Computed values

r²SCAN run on Ca2Ag2Sn (C2/c, no. 15) finished: formation energy per atom = -0.5 eV per atom
r²SCAN run on BaPtP2 (Cm) finished: formation energy per atom = -1.0 eV per atom
r²SCAN run on UCuSb2 (P2_1/m, no. 11) finished: formation energy per atom = -0.5 eV per atom
r²SCAN run on Cu2(SeO3)2·H2O (P2_1/c, no. 14) finished: formation energy per atom = -0.9 eV per atom
r²SCAN run on Mg5Ge3 (I4/mcm) finished: formation energy per atom = -0.2 eV per atom
r²SCAN run on Sc2TiRh3 (P4/mmm, no. 123) finished: formation energy per atom = -1.0 eV per atom
r²SCAN run on Mg4TiRh5 (P4/mmm) finished: formation energy per atom = -0.6 eV per atom
r2SCAN+rVV10 run on C13H13AgN4O3S (P-1, no. 2) finished: formation energy per atom = -0.1 eV per atom
r²SCAN run on Pd4Au4In (I4/mmm) finished: formation energy per atom = -0.2 eV per atom
r2SCAN+rVV10 run on CuHfSnS3 (Pmma) finished: formation energy per atom = -1.0 eV per atom
r²SCAN run on Sr3Fe2N4 (Pnna, no. 52) finished: formation energy per atom = -0.7 eV per atom
r²SCAN run on Hf3IrC (Cmcm, no. 63) finished: formation energy per atom = -0.9 eV per atom
r2SCAN+rVV10 run on BOS (Pm, no. 6) finished: formation energy per atom = -1.5 eV per atom
r2SCAN+U run on CsSn2MoF8 (P-1, no. 2) finished: formation energy per atom = -2.6 eV per atom
r²SCAN run on BeAsH (Pmc2_1, no. 26) finished: formation energy per atom = -0.1 eV per atom
r2SCAN+rVV10 run on KTbHgBr6 (P-31c, no. 163) finished: formation energy per atom = -1.6 eV per atom
r²SCAN run on ScIr4Ge2 (P4_2/mnm, no. 136) finished: formation energy per atom = -0.5 eV per atom
r2SCAN+U run on BiZnCrO5 (P2_1/c, no. 14) finished: formation energy per atom = -1.6 eV per atom
r2SCAN+U run on Cs2RbNpCl6 (P21/c) finished: formation energy per atom = -2.4 eV per atom
r²SCAN run on LiMg2ScS4 (P2/m, no. 10) finished: formation energy per atom = -1.8 eV per atom
r²SCAN run on Ni12As5 (I4/m, no. 87) finished: formation energy per atom = -0.2 eV per atom
r²SCAN run on ZrIrPdGa (I-4m2, no. 119) finished: formation energy per atom = -0.8 eV per atom
r2SCAN+rVV10 run on CsReBr4 (Pbca, no. 61) finished: formation energy per atom = -1.0 eV per atom; vs expt.: Cs2Re2Br8 (phase not stated): formation enthalpy -1171 kJ/mol (from heat of oxidation in aqueous bromate, solution calorimetry)
r²SCAN run on Ba5Re3O15F (P6_3cm, no. 185) finished: formation energy per atom = -2.6 eV per atom